First-principles data

## O_i near the a-Hf0.5Zr0.5O2/a-SiO2 interface, within amorphous Hf0.5Zr0.5O2, 5.8 Å off interface 2, attached to 2 O in charge state q = +2, to 1 Hf and 2 Zr in charge state q = -2
HISS results
remark: one site in one model; the defect moves or rebonds away from this site; not converged with the cell's size; its depth differs with its charge; the same calculation in HSE06 missed its lab check
E(0/-2) − E_V, with E_V of amorphous Hf0.5Zr0.5O2: 2.40 eV